crystal  case  theory  remark  result
(101) surface of α-cristobalite SiO2 with a single-silanol density of 4.9 nm⁻²  Cl atom (in Cl2HOSi; bonded to Si; one of 2 alike) of the adsorbed product of the step O-SiCl3* + H2O → O-SiCl2(OH)* + HCl (earlier: SiCl4 binds at O-H and loses Cl as HCl), adsorption density 0.61 nm⁻²  r2SCAN ΔSCF on r2SCAN+rVV10 geometries  not checked against measurements; the product may have lower forms  Cl 2p3/2 binding energy minus that of Cl bonded to Si in gaseous SiCl4 -0.82 eV; initial-state contribution to the Cl 2p3/2 core-level shift relative to Cl bonded to Si in gas-phase SiCl4 -0.31 eV; final-state contribution to the Cl 2p3/2 core-level shift relative to Cl bonded to Si in gas-phase SiCl4 -0.51 eV
β-Si3N4(0001) surface with 6.0 NH2 and 6.0 NH groups per nm²  Cl atom (bonded to In; one of 3 alike) of intact adsorbed InCl3, adsorption density 0.67 nm⁻²  PBEsol ΔSCF on r2SCAN+rVV10 geometries  not checked against measurements  Cl 2p3/2 binding energy minus that of Cl bonded to In in gaseous InCl3 -3.03 eV
bare a-Al2O3 surface  Cl atom (bonded to Al of the surface) of reacted AlMe2Cl (split into C2H6Al (on Al and O) and Cl (on Al)), adsorption density 0.90 nm⁻²  HSE06 ΔSCF on r2SCAN+rVV10 geometries  not checked against measurements; one small patch, and a learned potential made the glass; other products may be lower  core-level Cl 2p3/2 binding-energy shift (relative to Cl bonded to Al in gaseous AlMe2Cl) -1.01 eV
bare NiSi(010), in the setting Pnma, whose b is the shortest axis  Cl atom (bonded to Si of the surface) of reacted BCl3 (split into BCl2 (on Ni and Si) and Cl (on Si)), coverage 0.89 per nm²  PBEsol ΔSCF on r2SCAN+rVV10 geometries  not checked against measurements; the thin slab distorts; the surface is metastable, as it has a lower form; other products may be lower  BE(Cl 2p3/2) + Φ(adsorbate-free surface) − BE(Cl 2p3/2, Cl bonded to B in BCl3 gas) -3.64 eV